First-principles data

## Hf6Ir5Rh (space group P-1), neutral Ir vacancy (next to 8 Hf, 4 Ir and 2 Rh), 24-atom cell, from the pure elements
DFT-PBEsol results
formation energy: 2.3 eV

## Mn3Co4Al (space group I4/mmm), neutral Co-on-Al antisite, 32-atom cell, from the pure elements
DFT (r2SCAN) results
formation energy: 0.8 eV

## monoclinic Cu₆Zn₆In (space group C2/m), neutral indium antisite on the copper site (site 2 of 2), 26 atoms per supercell, pure elements as reference
MS-B86bl results
remark: doubtful: it includes the strain energy of another functional's geometry
formation energy: 1.4 eV

## cubic LiCu₃MnS₄ (space group P4̄3m), neutral copper antisite on the manganese site, 36 atoms per supercell, pure elements as reference
DFT-PBEsol results
formation energy: 1.4 eV

## tetragonal Sr₂CaCu₂ (space group P4/mbm), neutral boron in an interstitial position, 30 atoms per supercell, pure elements as reference
DFT (r2SCAN) results
formation energy: 0.9 eV

## BaLaNO (space group R3m), neutral Li interstitial, 28-atom cell, from the pure elements
DFT (LDA) results
remark: doubtful: it includes the strain energy of another functional's geometry
formation energy: 0.5 eV

## GeSi13 (space group Imm2), neutral Si vacancy (site 6 of 7), 70-atom cell, Ge-rich
hybrid DFT (HSE06) results
remark: doubtful: it includes the strain energy of another functional's geometry
formation energy: 3.9 eV

## rhombohedral LiBa₅Nb₄O₁₅ (space group R3̄m), neutral niobium monovacancy (6-fold site), 25 atoms per supercell, pure elements as reference
r²SCAN+rVV10 results
formation energy: 15.6 eV